Calculated properties

GaAs in F-43m, intrinsic stacking fault on (111), with 10×10²⁰ free holes per cm³; LDA on r2SCAN geometries (remark: not checked against measurements); planar fault energy: 49.2 mJ/m²
zinc (Zn) in No. 194, (0001) I3 (T2) stacking fault; r2SCAN (remark: not checked against measurements); planar fault energy: 104 mJ/m²; unrelaxed fault energy: 121 mJ/m²
SiC in P63mc, single Shockley stacking fault (2,4) on (0001), 6H polytype, Zhdanov numbers counted towards the Si face; PBEsol on r2SCAN geometries; planar fault energy: 3.0 mJ/m²
Ge in Fd-3m, intrinsic stacking fault on (111), in a short supercell; HSE06 on r2SCAN geometries (remark: the same calculation in r2SCAN missed its lab check on alloys); planar fault energy: 68.9 mJ/m²
ruthenium (Ru) in No. 194, deformation-type intrinsic stacking fault (I2) on (0001); RPBE on r2SCAN geometries (remark: not checked against measurements); planar fault energy: 582 mJ/m²
the I2 stacking fault on (0001) in a random wurtzite Ga0.833Al0.167N alloy, without segregation; r2SCAN (remark: this method missed its lab check); specific fault energy: 63.4 mJ/m²
aluminum (Al) in No. 225, three-layer twin on (111), both interfaces combined; LDA on r2SCAN geometries (remark: not checked against measurements); planar fault energy: 117 mJ/m²
GaN in F-43m, antiphase boundary on (112), after sliding sideways from the ideal structure, mean of two inequivalent boundaries; HSE06 on r2SCAN geometries (remark: not checked against measurements; the two boundaries charge each other, so it depends on their spacing); planar fault energy: 4084 mJ/m²